First-principles data

| Formula | Symmetry | Theory | avg. distance from Ga to its 11 NNs [Å] | avg. distance from Zn to its 11 NNs [Å] |
|---|---|---|---|---|
| MnZn11Ga | Cm | DFT-r2SCAN | 2.842 | 2.753 |